formula & space group & system & functional & remark & result & experiment \\
\hline
Cr2GaC MAX phase & P63/mmc & Re substituting for Cr, 1 in 16 & TM & doubtful: it includes the strain energy of another functional's geometry & energy of substitution 1.09 eV & - \\
InSbSe2 & R-3m & (11-20) surface, 6.2 Å film & HSE06 hybrid DFT & - & computed bandgap energy 0.00 eV & - \\
magnesium metagermanate ilmenite & - & Ni$_{\mathrm{Mg}}$, substitution level 1/8 & r2SCAN meta-GGA & - & a-axis lattice constant 4.942 Å; c 13.73 Å; mean distance between the dopant and its 6 nearest neighbours 2.086 Å; ΔV$_{atom}$/V$_{atom}$ -0.109 % & - \\
indium(III) phosphide (InP) & - & Bi$_{\mathrm{In}}$, substitution level 1/16 & HSE06 hybrid DFT & - & computed widest DOS gap near the Fermi level E$_{F}$ 0.884 eV; computed occupied-unoccupied gap 0.884 eV & undoped InP (zincblende, F-43m): band gap = 1.34 eV (300 K, direct) \\
dicalcium manganate (Ca$_{2}$MnO$_{4}$) & Pbam & (010) surface, film thickness 13.9 Å & r2SCAN meta-GGA & - & maximum site-projected spin moment 2.698 μ_B & - \\
manganese monoxide (MnO) & P-62m & - & HSE03 & - & maximum site-projected spin moment 4.476 μ_B & MnO (rock-salt, Fm-3m): ordered moment = 4.7 μB (for Mn) \\
RbLaMo$_{2}$O$_{8}$ & P4/nnc & V$_{\mathrm{Mo}}^{0}$, 24-atom supercell, referenced to the pure elements & DFT (PBEsol) & - & energy of formation 11.37 eV & - \\
Ag$_{2}$SiSSe$_{2}$ & Cmc2$_{1}$ & - & PET-OMAD-S (machine-learned potential) & - & average volume per atom 22.5 A^3/atom & - \\
Li3Lu3SeS5 & Cm & - & DFT (PBEsol) & - & incompressibility 53 GPa & - \\
MgNd$_{2}$Ni$_{2}$ & P4/mbm & (100) surface, film thickness 3.7 Å & DFT (PBEsol) & - & magnetic moment per atom 1.44 μB/atom & - \\
cobalt trichloride (CoCl$_{3}$) & C2/m & 2D slab, number of layers: 2 & r2SCAN+rVV10 & - & electron affinity (EA) 5.42 eV & - \\
V$_{2}$Pd & Fd-3m & neutral vanadium antisite on the Pd site, 24-atom simulation cell & DFT (PBEsol) & - & density of states within about 0.4 eV of the Fermi energy 0.925 states/eV per atom & - \\
Ag4CuIn & Cm & neutral In vacancy (12-fold site), 36-atom cell & OFR2 & - & density of states within about 0.4 eV of the Fermi energy 0.291 states/eV per atom & - \\
Al$_{4}$GeSiO$_{10}$ & Amm2 & - & HISS & - & computed widest DOS gap near the Fermi level E$_{F}$ 7.488 eV; computed occupied-unoccupied gap 7.488 eV & - \\
TiRhPtZn & I-4m2 & (100) surface, film thickness 4.0 Å & AM05 & - & density of states within about 0.2 eV of the Fermi energy 0.681 states/eV per atom & - \\
PdGeS$_{3}$ & - & Fe$_{\mathrm{Pd}}$ in a sheet, substitution level 1/4 & HSE03 & doubtful & ionization energy 5.68 eV & - \\